Calculated properties

1. Ba₈P₃NBr₄ in R3̄m, #166: r2SCAN+rVV10 EFG V_zz (P) 1.26 ×10²¹ V/m², P-site field-gradient asymmetry parameter 0.63, EFG V_zz (N) 0.64 ×10²¹ V/m², N-site field-gradient asymmetry parameter 0.00, size of the N NMR quadrupolar coupling C_Q 0.318 MHz, position of the highest-frequency peak in the nitrogen NQR spectrum 0.239 MHz
2. BaGaB₄O₈(OH)·H₂O in C2/c, #15: DFT-r2SCAN EFG V_zz (Ba) 9.84 ×10²¹ V/m², Ba-site field-gradient asymmetry parameter 0.60, size of the Ba NMR quadrupolar coupling C_Q 56.1 MHz, position of the highest-frequency peak in the barium NQR spectrum 29.7 MHz, EFG V_zz (Ga) -2.16 ×10²¹ V/m², Ga-site field-gradient asymmetry parameter 0.48
3. α-nickel sulphide: DFT-r2SCAN EFG V_zz (Ni) 0.31 ×10²¹ V/m², Ni-site field-gradient asymmetry parameter 0.00, size of the Ni NMR quadrupolar coupling C_Q 1.20 MHz, position of the highest-frequency peak in the nickel NQR spectrum 0.599 MHz, EFG V_zz (S) -3.01 ×10²¹ V/m², S-site field-gradient asymmetry parameter 0.00
4. Y3Au4Zn2 in Amm2: DFT-r2SCAN EFG V_zz (Zn) -0.52 ×10²¹ V/m², Zn-site field-gradient asymmetry parameter 0.59, size of the Zn NMR quadrupolar coupling C_Q 1.53 MHz, position of the highest-frequency peak in the zinc NQR spectrum 0.432 MHz